With ωB97X-D3(BJ), we obtain for the reaction of W(NH$_2$)Cl$_5$ with NH$_3$ to form W(NH$_2$)$_2$Cl$_4$ and HCl in the gas phase a W-Cl distance (reacting bond in the first reactant) of 2.30 Å, a W-Cl Mayer bond order (reacting bond in the first reactant) of 1.11, a Hirshfeld charge on the W in the first reactant of 0.59 e, a H-N distance (reacting bond in the second reactant) of 1.01 Å and a H-N Mayer bond order (reacting bond in the second reactant) of 1.00. Calculations on an intermediate species in the vapor-phase ligand exchange of WH(O)2Cl with BH3 producing WH2(O)2 and BH2Cl (singlet, whose only reacting bonds are the old W-Cl and the new W-H, off the path) with ωB97X-D3(BJ) yield a W-Cl distance (bond that the reaction breaks) of 2.29 Å, a W-Cl Mayer bond order (bond that the reaction breaks) of 1.06, a B-H distance (bond that the reaction breaks) of 3.16 Å, a B-H Mayer bond order (bond that the reaction breaks) of 0.00, a W-H distance (bond that the reaction forms) of 1.69 Å and a W-H Mayer bond order (bond that the reaction forms) of 0.94. Calculations on the pre-reactive complex of the gas-phase protonolysis reaction WO$_2$Cl$_2$ + CH$_3$C(O)OH -> WO$_2$(CH$_3$C(O)O)Cl + HCl (singlet) with ωB97X-D3(BJ) yield a W-Cl distance (bond that the reaction breaks) of 2.31 Å, a W-Cl Mayer bond order (bond that the reaction breaks) of 1.02, a H-O distance (bond that the reaction breaks) of 1.00 Å, a H-O Mayer bond order (bond that the reaction breaks) of 0.87, a W-O distance (bond that the reaction forms) of 2.22 Å and a W-O Mayer bond order (bond that the reaction forms) of 0.37. With ωB97X-D3(BJ), we obtain for the post-reactive complex for WCl$_5$ + Al(C$_2$H$_5$)$_3$ → W(C$_2$H$_5$)Cl$_4$ + Al(C$_2$H$_5$)$_2$Cl (ligand exchange, gas phase) (doublet) a W-Cl distance (bond that the reaction breaks) of 2.55 Å, a W-Cl Mayer bond order (bond that the reaction breaks) of 0.52, a Al-C distance (bond that the reaction breaks) of 3.52 Å, a Al-C Mayer bond order (bond that the reaction breaks) of 0.00, a W-C distance (bond that the reaction forms) of 2.11 Å and a W-C Mayer bond order (bond that the reaction forms) of 1.12. Calculations on the transition state of the gas-phase protolysis WO(NH2)3Cl + NH3 → WO(NH2)4 + HCl (singlet path) with ωB97X-D3(BJ) yield a W-Cl distance (breaking bond) of 3.84 Å, a W-Cl Mayer bond order (breaking bond) of 0.10, a H-N distance (breaking bond) of 1.53 Å, a H-N Mayer bond order (breaking bond) of 0.23, a W-N distance (forming bond) of 2.07 Å and a W-N Mayer bond order (forming bond) of 0.82.